Compound  Symmetry  Theory  Decrease in size with the random phase approximation [%]
famatinite-type Cu3SbSe4  -  derived from r²SCAN and from the RPA on the volume (on r²SCAN's orbitals)  0.9
CaAg4Ga2  P4_2/mnm, No. 136  derived from r²SCAN and from the RPA on the volume (on r²SCAN's orbitals)  0.8
Li3SbSe4  I-42m, No. 121  derived from r²SCAN and from the RPA on the volume (on r²SCAN's orbitals)  2.2
Sc3Ag4Al4  Immm, No. 71  derived from r²SCAN and from the RPA on the volume (on r²SCAN's orbitals)  0.1
YAg4Al2  I4/mmm, No. 139  derived from r²SCAN and from the RPA on the volume (on r²SCAN's orbitals)  0.7
SrAg8Ga4  I4/mmm, No. 139  derived from r²SCAN and from the RPA on the volume (on r²SCAN's orbitals)  0.7